{"compound": "TaCu₃Po₄", "space_group": "Fmm2, no. 42", "method": "r2SCAN's bands fitted to HSE06's (with spin-orbit coupling)", "HSE06+SOC band gap of the bands used [eV]": 0.99}
{"compound": "MgP₄Te", "space_group": "Pmn2₁, no. 31", "method": "an independent-particle absorption spectrum (r2SCAN+rVV10, shifted to HSE06's gap)", "theoretical energy of the absorption threshold above the fundamental gap [eV]": 0.09, "birefringence at a wavelength of 589 nm": 0.413, "index of refraction at 589 nm": 3.63}